First-principles data

compound; space group; functional; remark; calculated band gap [eV]; measured
Cs₂LiMgAsSe; C2/m; HSE; -; 2.26; -
Ho₃Er₃Ta₄B₂₀; P6/mmm; LDA; 4f levels left out; 0.00; -
CaTa2O6; P42/mnm; HSE; -; 4.16; CaTa2O6 (phase not stated): band gap = 4.0 eV
BiGaO3; Ia-3; HSE; -; 3.69; -